Computed values

bare Ru(0001), bis(ethylcyclopentadienyl)ruthenium adsorbed on a full inhibitor layer of 1,3-diisopropylimidazol-2-ylidene (bound by IiPr → C9H15N2* + ½ H2; 1.9 per nm²), 1.57 nm² cell by transition-state theory on rev-vdW-DF2//r²SCAN+rVV10 (remark: not checked against measurements; with estimated vibrations) => log10 k_des (k_des in s⁻¹) for desorption of the intact molecule at 150 °C 12.7
amorphous Si3N4 with 4.3 NH2 and 4.3 NH per nm², MoCl5 adsorbed on a full inhibitor layer of butyltrihydroxysilane (bound by Si(nBu)(OH)3 + NH2* → SiC4H11O3* + NH3; 3.4 per nm²), 1.16 nm² cell by transition-state theory on r²SCAN+rVV10 (remark: not checked against measurements; its electronic state is in doubt; one patch of a glass that a learned potential made; the slab has a lower form; with estimated vibrations) => log10 k_des (k_des in s⁻¹) for desorption of the intact molecule at 250 °C 12.3
a-Al2O3 (7.2 OH/nm²), isopropoxodimethylaluminium adsorbed on a full inhibitor layer of (dimethylamino)trimethylsilane (bound by SiMe3(NMe2) + H* → SiC3H9* + C2H7N; 2.7 per nm²), 1.11 nm² supercell by transition-state theory on optB88-vdW//r²SCAN+rVV10 (remark: not checked against measurements; one patch of a glass that a learned potential made; the slab has a lower form; with estimated vibrations) => log10 k_des (k_des in s⁻¹) for desorption of the intact molecule at 150 °C 5.9, log10 k_des (k_des in s⁻¹) for desorption of the intact molecule at 250 °C 8.9, log10 k_des (k_des in s⁻¹) for desorption of the intact molecule at 350 °C 11.0
bare W(110), MoCl5 adsorbed on a full inhibitor layer of HCOOH (bound by HCOOH → CHO2* + ½ H2; 7.4 per nm²), 1.48 nm² cell by transition-state theory on rev-vdW-DF2//r²SCAN+rVV10 (remark: not checked against measurements; with estimated vibrations) => log10 k_des (k_des in s⁻¹) for desorption of the intact molecule at 250 °C 3.2, log10 k_des (k_des in s⁻¹) for desorption of the intact molecule at 400 °C 6.7, log10 k_des (k_des in s⁻¹) for desorption of the intact molecule at 550 °C 8.8